DFT results

r²SCAN run on MgZr4N5 in Immm, +3% biaxial strain in the (001) plane finished: longest Mg–X distance (X = first-shell neighbor) = 2.335 Å, εzz (z normal to the (001) plane) = -1.587 %
optB86b-vdW run on TiPt3S3Se5 in No. 156 finished: N(E) within ~0.4 eV of EF = 0.322 states/eV per atom
GFN1-xTB (tight binding) run on Pd6Te in No. 166 finished: min. optical phonon freq. at Γ (imag. as negative) = 70.17 cm^-1
PET-MAD-S 1.6 (machine-learned potential) run on Nb10Pb7 in P-31m finished: cell volume per atom = 21.3 Å^3/atom